Computed values

r2SCAN predicts that Ba2CaCl6 in P-62m has a me* of 0.59 mₑ.
PBEsol predicts that rhombohedral CuAuV2O6 in R3, #146 (remark: doubtful: it relaxed to a cell whose proportions differ from the given one's by over 8%) has a me* of 2.73 mₑ.
PBEsol gives tetragonal Cs2Ca2SbBi in P4mm, #99 a me* of 0.19 mₑ.
PBEsol gives hexagonal RbAlPH in P6_3mc, #186 a me* of 0.43 mₑ.
TM gives tetragonal LiNaGa2S4 in I-4, #82 a me* of 0.33 mₑ.
LDA gives rhombohedral SrIn2SnO6 in R-3, #148 a me* of 0.32 mₑ.
M11-L predicts that CdZn3S2Se2 in P3m1 has a me* of 0.16 mₑ.
r2SCAN predicts that orthorhombic LaAuO3 in Ama2, #40 (remark: doubtful) has a me* of 2.59 mₑ.
r²SCAN+SOC gives orthorhombic Na2TlCl3 in Immm, #71 a me* of 0.83 mₑ.
PBEsol gives monoclinic SrCa2PbTe3Se in Pm, #6 a me* of 0.38 mₑ.
PBEsol+D3(BJ) predicts that cubic perovskite CsHgF3 (biaxially strained by -3.6% in the (111) plane, cell otherwise fixed) has a me* of 0.33 mₑ.
LDA gives monoclinic Na4AuBr2Cl in P2/m, #10 a me* of 0.30 mₑ.